DFT-LDA run on KCd₂InS₄ (I4̄2m) finished: computed direct band gap = 1.050 eV
N12-SX run on Cs₃Ag₂I (P4/mmm), +3% [100] uniaxial strain finished: computed band gap = 0.40 eV
HSE06 hybrid DFT run on ordered ScSb₀.₅As₀.₅ (R3̄m) finished: computed band gap = 0.00 eV
HSE06+D3 run on C₄H₉AsO₄S (Pc) finished: theoretical density = 1.758 g/cm^3, average nearest-neighbor distance = 1.269 angstrom, lattice parameter a = 7.283 angstrom, b-axis length = 5.235 angstrom, cell parameter along the c axis = 13.20 angstrom, conventional-cell β = 121.1 °
r2SCAN meta-GGA run on BaSr3Pt4Te4 (C2/m), +1% uniaxial strain along [010] finished: lattice parameter a = 19.37 angstrom, b-axis length = 4.668 angstrom, cell parameter along the c axis = 7.953 angstrom, theoretical density = 8.563 g/cm^3, average nearest-neighbor distance = 2.911 angstrom, min. Ba–1NN distance = 3.465 angstrom
mTASK run on CuInOTe (P4/nmm) finished: DOS within ~0.2 eV of E_F = 0.286 states/eV per atom
PBEsol+DMFT run on MnCoPtAl (F4̄3m), -1% isotropic strain within the (110) plane finished: largest persistent d-electron local moment in the paramagnet = 3.614 μB, instantaneous d-shell moment (maximum over sites) = 3.758 μB
r2SCAN meta-GGA run on SrCd₅P₄ (P3̄m1) finished: theoretical density = 5.643 g/cm^3, average nearest-neighbor distance = 2.710 angstrom, lattice parameter a = 4.302 angstrom, cell parameter along the c axis = 14.20 angstrom, first-shell ⟨d⟩ at the Cd site = 2.746 angstrom
HSE06 hybrid DFT run on SrTaNO₂ (Ima2) finished: longest Sr bond length in the first coordination shell = 3.139 angstrom
MACE-MPA-0 (machine-learned potential) run on PbGe₂Se₂Te (P3m1) finished: bulk modulus K = 31 GPa
HSE06+D3 run on W₂MoSe₄Te₂ (P3m1), +1.5% isotropic strain within the (0001) plane (remark: doubtful) finished: orientationally averaged effective hole mass (harmonic average) = 0.942 m0
CHGNet 0.3.0 (machine-learned potential) run on CoCuO3 (C2/m) (remark: without LO-TO splitting) finished: ω_max(Γ) = 500 cm^-1
HSE06+D3(BJ) run on TiPt₂S₂Se₄ (P3m1), at 1.5 GPa finished: cell volume per atom = 18.7 Å³ per atom
DFT (PBEsol) run on TaPd₆Al (P4/mmm), +2% [001] uniaxial strain finished: cell volume per atom = 14.7 Å³ per atom
r2SCAN meta-GGA run on MgHg3S2TeSe (Pm) (remark: doubtful) finished: computed band gap = 0.00 eV
PET-OMat-S (machine-learned potential) run on ScRhAuSn (I4̄m2) (remark: without LO-TO splitting) finished: ω_max(Γ) = 214 cm^-1